LAK on r2SCAN geometries gives an In atom (bonded to 5 O at 2.07 to 2.28 Å) in amorphous 4:2:3 indium-gallium-zinc oxide (non-defective cell, melt-quench realization 2) (remark: such values missed their lab check, which had only other elements; a learned potential made the glass) a ¹¹⁵In NQCC (C_Q) of -293 MHz.
HSE06 on r2SCAN geometries predicts that an In atom (bonded to 5 O; 3.85 Å from the defect) at interstitial H (charge -1; as H on metal; nearest metals Ga at 1.7 Å, Zn at 1.7 Å, Zn at 3.4 Å, In at 3.6 Å and Zn at 3.6 Å) in amorphous InGaZnO4 of low density (4.75 g/cm³) (remark: such values missed their lab check, which had only other elements; a learned potential made the glass; usually not the lowest form at this charge) has a ¹¹⁵In NQCC (C_Q) of 182 MHz.
r2SCAN with semicore states predicts that an In atom (bonded to 4 O at 2.01 to 2.10 Å) in amorphous 10:1:1 indium-gallium-zinc oxide (non-defective cell, melt-quench realization 4) (remark: such values missed their lab check, which had only other elements; a learned potential made the glass) has a ¹¹⁵In NQCC (C_Q) of 370 MHz.
HSE06 on r2SCAN geometries predicts that an In atom (bonded to 5 O at 2.08 to 2.25 Å) in amorphous In-Ga oxide (In:Ga = 1:2) (defect-free, quenched sample 2) (remark: such values missed their lab check, which had only other elements; a learned potential made the glass) has a ¹¹⁵In NQCC (C_Q) of -269 MHz.
LAK on r2SCAN geometries predicts that an In atom (bonded to 5 O; to 6 O without the defect; 3.95 Å from the defect) at an O vacancy (charge +2; the missing O was bonded to 1 In, 1 Ga and 2 Zn; nearest metals Zn at 2.4 Å, In at 2.4 Å, Zn at 2.6 Å, Ga at 2.8 Å and Ga at 3.6 Å) in amorphous 1:1:2 indium-gallium-zinc oxide (remark: such values missed their lab check, which had only other elements; a learned potential made the glass; includes a lasting rearrangement of the glass) has a ¹¹⁵In NQCC (C_Q) of -192 MHz.
r²SCAN gives an In atom (bonded to 6 O; to 4 O without the defect; 3.04 Å from the defect) at interstitial H (charge -1; as a hydroxyl; nearest metals Zn at 2.3 Å, In at 2.6 Å, In at 2.7 Å, In at 3.0 Å and In at 3.0 Å) in amorphous 2:1:1 indium-gallium-zinc oxide (remark: such values missed their lab check, which had only other elements; a learned potential made the glass; it may ionize in a larger cell; metals trap two of the electrons, and in HSE06 such forms are almost never as stable as charge +1) a ¹¹⁵In NQCC (C_Q) of -177 MHz and a ηQ of 0.50.
HSE06 on r2SCAN geometries predicts that an In atom (bonded to 5 O and 1 H; to 5 O without the defect; 1.92 Å from the defect) at interstitial H (charge -1; as H on metal; nearest metals In at 1.9 Å, In at 1.9 Å, In at 3.0 Å, In at 3.1 Å and In at 3.4 Å) in amorphous In-Zn-O with In:Zn = 2:1 (remark: such values missed their lab check, which had only other elements; a learned potential made the glass; the structure isn't a minimum in HSE06; usually not the lowest form at this charge) has a ¹¹⁵In NQCC (C_Q) of 271 MHz.
LAK on r2SCAN geometries gives an In atom (bonded to 5 O; 2.67 Å from the defect) at interstitial H (charge +1; as a hydroxyl; nearest metals In at 2.6 Å, In at 2.7 Å, In at 2.8 Å, Ga at 2.8 Å and In at 2.9 Å) in amorphous 3:1:2 indium-gallium-zinc oxide (remark: such values missed their lab check, which had only other elements; a learned potential made the glass) a ¹¹⁵In NQCC (C_Q) of 159 MHz.
r²SCAN predicts that an In atom (bonded to 5 O; 3.57 Å from the defect) at an O vacancy (charge +2; the missing O was bonded to 1 In and 3 Zn; nearest metals Zn at 2.0 Å, In at 2.3 Å, Zn at 2.4 Å, Zn at 2.5 Å and In at 3.6 Å) in amorphous 5:1:6 indium-gallium-zinc oxide (remark: such values missed their lab check, which had only other elements; a learned potential made the glass) has a ¹¹⁵In NQCC (C_Q) of -75 MHz and a ηQ of 0.83.
r²SCAN predicts that an In atom (bonded to 5 O and 1 H; to 6 O without the defect; 2.08 Å from the defect) at an O vacancy holding one H (charge +1; as H on metal; the missing O was bonded to 2 In and 1 Ga; nearest metals In at 2.0 Å, In at 2.1 Å, Ga at 3.0 Å, In at 3.3 Å and Zn at 3.3 Å) in amorphous 1:2:1 indium-gallium-zinc oxide (remark: such values missed their lab check, which had only other elements; a learned potential made the glass) has a ¹¹⁵In NQCC (C_Q) of 103 MHz and a ηQ of 0.72.
r²SCAN predicts that an In atom (bonded to 6 O at 2.11 to 2.29 Å) in amorphous In-Ga-Zn oxide (In:Ga:Zn = 4:1:1) (defect-free, quenched sample 2) (remark: such values missed their lab check, which had only other elements; a learned potential made the glass) has a ¹¹⁵In NQCC (C_Q) of -122 MHz and a ηQ of 0.54.
LAK on r2SCAN geometries gives an In atom (bonded to 5 O; 4.00 Å from the defect) at an O vacancy (charge +2; the missing O was bonded to 3 Ga; nearest metals Ga at 1.9 Å, Ga at 1.9 Å, Ga at 2.4 Å, Zn at 2.7 Å and Zn at 3.1 Å) in amorphous In-Ga-Zn oxide (In:Ga:Zn = 1:3:2) (remark: such values missed their lab check, which had only other elements; a learned potential made the glass; the sign means little, as η is near 1) a ¹¹⁵In NQCC (C_Q) of -148 MHz.